Simulation summary

monoclinic HfO2, carbon incorporated on the oxygen sublattice paired with carbon incorporated on the oxygen sublattice (C_O–C_O), charge 0, at a 4-fold site of O and a 3-fold site of O, C1 symmetry, local vibrational mode: the only one, mainly a stretch of C-C by RPBE at r²SCAN's lattice (remark: its lab check passed, but had no case like this) -> vibrational frequency in the harmonic approximation 1310 cm^-1
H-terminated Si(100)-(2×1) (one H per dimer atom), gain peak (mostly the scissor of CH2 bonded to C and Si) in the infrared difference spectrum (after less before, reacting groups only, field normal to the surface, 20 cm-1 line width) of the step Si-H* + Si(nPr)(OMe)3 → Si-Si(nPr)(OMe)2* + MeOH, 1.2 nm² surface cell by r²SCAN+rVV10 (remark: the product may have lower forms) -> vibrational frequency in the harmonic approximation 1426 cm^-1